When SnPt₂Y in P6₃/mmc is calculated with r²SCAN, for the best-conducting or the mean polarisation (remark: above a zero of ε1 at 2.26 eV that is too damped to count), the E_pl of the lowest plasmon mode (best-conducting or average polarization) is 13.29 eV.